Calculated properties

InAs, film, in (110) orientation,, roughly 13 Å in thickness, outermost As sites occupied by P
functional: DFT (PBE)
ionization potential (IP): 4.98 eV

2H-MoTe2 (space group P63/mmc), sheet, 3 layers
functional: rev-vdW-DF2
ionization potential (IP): 4.88 eV
experiment: MoTe2 (P63/mmc): ionisation energy = 4.9 eV ((0001) face, photoemission)